Computed values

Calculations on the (10-10) facet of Na3LiI4 [R-3m] (t_film = 5.2 Å) with DFT (PBE) yield an ionisation energy of 5.67 eV.
With DFT (PBE), we obtain for a two-dimensional crystal of Bi3SbS6 (remark: doubtful) an ionisation energy of 6.13 eV.